DFT results

Compound	Symmetry	Case	Method	Remark	Result
Si-Si bond cleavage in SiH2(OH)-Si(OH)3 (a cluster model of silicon) by HF in aqueous solution	-	3 further explicit waters, etchant at 1 mol/L, associative path	ωB97M-V/SMD//B3LYP-D4	this method missed its lab check	gas-phase electronic contribution to the activation free energy at 25 °C 22.4 kJ mol⁻¹; continuum solvation contribution to the Gibbs energy of activation at 25 °C 64.3 kJ mol⁻¹; ZPE correction to the activation free energy at 25 °C -4.0 kJ mol⁻¹; ΔH_therm contribution to ΔG‡(25 °C) -5.6 kJ mol⁻¹; activation entropy term −TΔS‡ at 25 °C 8.9 kJ mol⁻¹
TiO2 in the rutile structure	-	(101) film at +0.5% biaxial strain, space group P1	DFT-PBEsol	not checked against measurements; its symmetry isn't settled	ΔE_strain relative to the unstrained structure 1.7 meV per formula unit; avg. in-plane stress (tensile +, compressive −) 1.7 GPa
process e⁻ + Co(CO)(NO)(OH2) → Co(CO)(NO)⁻ + H2O (DEA, gas phase)	-	-	CCSD(T)//ωB97X-D3(BJ)	not checked against measurements; some of this molecule's thresholds have a large triples correction	thermodynamic energy threshold E_thr at 0 K -0.57 eV
(CH3)3CN/MoSi2(110) adlayer (tetragonal, Mo/Si-terminated substrate)	-	1.25 nm² cell	RPBE//rev-vdW-DF2	not checked against measurements	mean formation energy per adsorbate at 0.8 per nm², referenced to CH4(g), NH3(g) and H2(g) 3.12 eV; mean formation energy per adsorbate at 1.6 per nm², referenced to CH4(g), NH3(g) and H2(g) 3.32 eV; mean formation energy per adsorbate at 2.4 per nm², referenced to CH4(g), NH3(g) and H2(g) 3.50 eV; mean formation energy per adsorbate at 3.2 per nm², referenced to CH4(g), NH3(g) and H2(g) 3.79 eV
layered hexagonal (held flat) AlN with Zn on 18.8% of the cation sites and compensating vacancies on 6.25% of the N sites	-	stress-free, one quasi-random Al39Zn9N45 cell	HSE06 on r2SCAN+rVV10 geometries	this method missed its lab check	calculated band gap (counting any defect levels) 1.46 eV
aminated monoclinic HfO2(001), with 3.8 bridging NH2 and 3.8 bridging OH per nm², after replacing 0.9 NH2 per nm² by Br	-	1.05 nm² cell	r2SCAN+rVV10	a rebuilt layer, which a real surface needn't reach; from a provisional projection; the starting surface has a lower form	initial mean ICOHP of intact Hf–O backbonds, surface Hf later bonded to 1 added Br -5.11 eV; average Hf-O back-bond ICOHP after surface modification (unbroken bonds, surface Hf with 1 added Br) -5.11 eV
amorphous mixed oxide of indium, gallium and zinc in the atomic proportions 2:3:1	-	In atom (bonded to 6 O; 3.58 Å from the defect) at interstitial H (charge -1; as H on metal; nearest metals In at 1.8 Å, In at 2.1 Å, Ga at 2.9 Å, In at 3.0 Å and Ga at 3.4 Å)	HSE06 on r2SCAN geometries	such values missed their lab check, which had only other elements; a learned potential made the glass; usually not the lowest form at this charge	¹¹⁵In NQCC (C_Q) -299 MHz
Rh + Ba system (two neutral atoms in free space)	-	lowest electronic state found	scalar-relativistic r2SCAN	-	highest occupied orbital eigenvalue εH at 0.35 Å -4.98 eV; highest occupied orbital eigenvalue εH at 0.4 Å -4.79 eV; highest occupied orbital eigenvalue εH at 0.45 Å -4.14 eV; highest occupied orbital eigenvalue εH at 0.5 Å -3.80 eV; highest occupied orbital eigenvalue εH at 0.6 Å -5.50 eV; highest occupied orbital eigenvalue εH at 0.7 Å -3.27 eV
c-In2O3	-	indium monovacancy adjacent to gallium replacing indium, charge 0, spin 1/2, on the In site with 6 O at a mean 2.19 Å and the In site with 6 O at a mean 2.19 Å, about C1 symmetry, nucleus: O with 1 O at 1.31 Å and 2 In at 2.45 to 2.49 Å, with the most spin	PBEsol on HSE06 geometries	-	a_iso(¹⁷O) -26.8 MHz; axial component of the ¹⁷O hyperfine tensor, (A∥ − A_iso)/2 -77.2 MHz; N↑ − N↓ in the atom's Voronoi cell 0.459 electrons
β-Ga2O3	C2/m, No. 12	yttrium replacing gallium, charge 0, on the Ga site with 6 O at 1.94 to 2.07 Å, atom: O with 2 Ga at 1.82 Å and 1 Y at 2.14 Å, 2.1 Å from the defect	HSE06 ΔSCF on r2SCAN geometries	such values missed their lab check	O 1s BE shift referenced to the same crystallographic site in the pristine host -0.31 eV; O 1s core-level shift with respect to the site-averaged pristine bulk value -0.18 eV
anatase TiO2 co-doped with 1 Ca and 2 Ta on Ti sites per 16 formula units	-	lowest arrangement found, stress-free, space group P1, the ideal anatase cell's axes a ≤ b	PBEsol on r2SCAN+rVV10 geometries	this method missed its lab check	electronic contribution to the permittivity along a 6.36; high-frequency relative permittivity ε∞ in the b direction 6.33; high-frequency dielectric constant along c 5.79
non-crystalline Al2O3 carrying 7.2 OH per nm² of surface	-	surface O atom (bonded to 3 Al, and to Zn of the adsorbate; 2.7 Å below the adsorbate-free surface's top heavy atom; one of 2 alike) beside reacted ZnEt2 (split into C2H5Zn (on O) and C2H5 (on Al)), coverage 0.45 per nm²	HSE06 ΔSCF on r2SCAN+rVV10 geometries	its lab check passed, but had no case like this; one small patch, and a learned potential made the glass; the surface is metastable, as it has a lower form; other products may be lower	O 1s binding energy (referenced to the vacuum level of the adsorbate-free surface, calibrated to one measured line) 535.92 eV; O 1s binding energy shift relative to the substrate peak -0.08 eV